First-principles data

Within r²SCAN, RbSrBiO₃ (P3) is found to have a net magnetic moment μ of 0.00 μB per atom.
Within r²SCAN, RbCdScTe3 (R-3m) is found to have a net magnetic moment μ of 0.00 μB per atom.
platinum disulphide (P6₃mc) was studied in r²SCAN+rVV10, where its net magnetic moment μ equals 0.00 μB per atom.
Within r²SCAN, Ba₃Au (Immm) is found to have a net magnetic moment μ of 0.00 μB per atom.
Mg₃In₂N₄ (P-3m1) was studied in r²SCAN, where its net magnetic moment μ equals 0.00 μB per atom.
Within r²SCAN+U, NiMnI₄ (Imma) is found to have a net magnetic moment μ of 0.00 μB per atom.
Within PBEsol, YPt₂In (Fm-3m) is found to have a net magnetic moment μ of 0.00 μB per atom.
MgPb₂P₂ (R-3m) was studied in r²SCAN, where its net magnetic moment μ equals 0.00 μB per atom.
LiMgPS₄ (I-4) was studied in r²SCAN, where its net magnetic moment μ equals 0.00 μB per atom.
Within r²SCAN, potassium iodate (R3) is found to have a net magnetic moment μ of 0.00 μB per atom.
LiCu2VS4 (P-42m) was studied in r²SCAN+rVV10, where its net magnetic moment μ equals 0.00 μB per atom.
Within r²SCAN, SrAlGe (P-6m2) is found to have a net magnetic moment μ of 0.00 μB per atom.
Hg₂AsBr (Pmma) was studied in r²SCAN+D4, where its net magnetic moment μ equals 0.00 μB per atom.
Within r²SCAN, Li₄Ru (I4/mmm) is found to have a net magnetic moment μ of 0.00 μB per atom.
Cu2AlBSe4 (I-4) was studied in HSE06, where its net magnetic moment μ equals 0.00 μB per atom.
Within r²SCAN, Rb₂AgI₃ (P-62m) is found to have a net magnetic moment μ of 0.00 μB per atom.
sodium rhenate(VII) (I4₁/amd) was studied in r²SCAN, where its net magnetic moment μ equals 0.00 μB per atom.
silver monochloride (Pm-3m) was studied in r²SCAN+rVV10, where its net magnetic moment μ equals 0.00 μB per atom.
Within r²SCAN, La4O5S (P-3m1) is found to have a net magnetic moment μ of 0.00 μB per atom.
Ir₂BeB₂ (I4/mmm) was studied in r²SCAN, where its net magnetic moment μ equals 0.00 μB per atom.
La5Ru3Al2 (I213) was studied in r²SCAN, where its net magnetic moment μ equals 0.00 μB per atom.
TaO(PO4) (P21) was studied in r²SCAN, where its net magnetic moment μ equals 0.00 μB per atom.
LaAgSe₂ (P2₁/c) was studied in r²SCAN, where its net magnetic moment μ equals 0.00 μB per atom.
Cs₂PdI₄ (Immm) was studied in r²SCAN+rVV10, where its net magnetic moment μ equals 0.00 μB per atom.